DFT results

Crystal, Space group, Theory, Result
Ca₆Te₅Se, "C2/m, no. 12", r2SCAN+rVV10, minimum calcium–selenium bond distance d_min 3.04 Å; minimum calcium–tellurium bond distance d_min 3.13 Å
Ni4GaSb12, Im-3, DFT (r2SCAN), minimum nickel–antimony bond distance d_min 2.58 Å; minimum gallium–antimony bond distance d_min 3.42 Å
CeRh₂Sn₂, "P4/nmm, no. 129", DFT (r2SCAN), minimum rhodium–tin bond distance d_min 2.57 Å; minimum cerium–rhodium bond distance d_min 3.42 Å
Zr₅MnBi₃, "P6̄2m, no. 189", DFT (r2SCAN), minimum Mn–Mn interatomic distance 2.49 Å; minimum zirconium–manganese bond distance d_min 2.78 Å; minimum Zr–Zr interatomic distance 2.91 Å; minimum zirconium–bismuth bond distance d_min 2.99 Å
thiospinel FeSc₂S₄, -, DFT (r2SCAN), minimum iron–sulfur bond distance d_min 2.35 Å; minimum scandium–sulfur bond distance d_min 2.58 Å
Sc3Ir5B2, P4/mbm, DFT (r2SCAN), minimum iridium–boron bond distance d_min 2.18 Å; minimum scandium–iridium bond distance d_min 2.71 Å; minimum scandium–boron bond distance d_min 2.72 Å
C10H8ClNO, P-1, r2SCAN+rVV10, minimum hydrogen–oxygen bond distance d_min 0.98 Å; minimum carbon–hydrogen bond distance d_min 1.08 Å; minimum carbon–nitrogen bond distance d_min 1.30 Å; minimum C–C interatomic distance 1.37 Å; minimum carbon–chlorine bond distance d_min 1.75 Å
Rb₂K₃NpO₆, "C2/m, no. 12", DFT (r2SCAN), minimum neptunium–oxygen bond distance d_min 2.02 Å; minimum potassium–oxygen bond distance d_min 2.65 Å; minimum rubidium–oxygen bond distance d_min 2.82 Å
Sr2CrN3, Cmcm, DFT (r2SCAN), minimum chromium–nitrogen bond distance d_min 1.74 Å; minimum strontium–nitrogen bond distance d_min 2.54 Å
LaH₂I, "P3̄m1, no. 164", r2SCAN+rVV10, minimum lanthanum–hydrogen bond distance d_min 2.38 Å; minimum hydrogen–iodine bond distance d_min 3.24 Å
Pt₂CrAl, "I4/mmm, no. 139", DFT (r2SCAN), minimum platinum–aluminum bond distance d_min 2.69 Å; minimum platinum–chromium bond distance d_min 2.69 Å
Na2Tl, C2221, DFT (r2SCAN), minimum sodium–thallium bond distance d_min 3.16 Å; minimum Tl–Tl interatomic distance 3.19 Å; minimum Na–Na interatomic distance 3.28 Å